First-principles data

Calculations on Ga2PdSc8 (space group C2/m, no. 12) with r²SCAN yield a Bader partial charge averaged over Sc sites of 1.04 e, a Bader partial charge averaged over Pd sites of -3.00 e and a Bader partial charge averaged over Ga sites of -2.67 e.
With r2SCAN+rVV10, we obtain for InSbTe2 (space group R3m, no. 160) a Bader partial charge averaged over In sites of 0.50 e, a Bader partial charge averaged over Sb sites of 0.60 e and a Bader partial charge averaged over Te sites of -0.55 e.